## MgRh2Zn3Si2 [P3m1]
OFR2 results
remark: doubtful: it includes the strain energy of another functional's geometry
ΔEf: -0.45 eV/atom

## Pd1 Rh4 Si2 [R-3m, #166]
GGA-PBEsol results
atomic volume: 13.9 Å^3/atom

## Mo1 S8 W1 Zr2 [Pmm2, #25]
r2SCAN+D3(BJ) results
lattice constant a: 3.329 Å
cell length b: 12.22 Å
unit-cell parameter c: 5.898 Å
crystal density: 4.973 g/cm³
mean nearest-neighbour (NN) spacing: 2.446 Å

## Mg1 O8 Zn7 [Cm, #8], biaxially strained by +1.6% in the (100) plane, cell otherwise fixed
rigid-ion Morse (force field) results
strain energy: 5.913 meV/atom
average of the two in-plane principal stresses (tension taken as positive): 4.869 GPa

## Br4 Cs1 Li2 Rb1 [Imm2, #44], shear strain of +2.4% between the [100] and [010] directions
vdW-DF-C09 results
strain energy: 0.240 meV/atom
shear stress component: 0.103 GPa

## Rb2InH5 [P4/mmm]
r²SCAN results
atomic volume: 19.5 Å^3/atom

## Pt2AgCuAl6 [P3m1]
HSE results
remark: doubtful: it includes the strain energy of another functional's geometry
ΔEf: -0.62 eV/atom

## Au1 Ge3 Sr1 [I4mm, #107]
HSE results
ΔEf: -0.39 eV/atom